Mg8SeTe7 (Pmm2)
functional: HSE06
computed VBM–CBM gap: 3.05 eV

AsFe₃ (P6₃/mmc, hexagonal), (101̄0) slab, film thickness 4.3 Å
functional: PBEsol+DMFT
computed VBM–CBM gap: 0.00 eV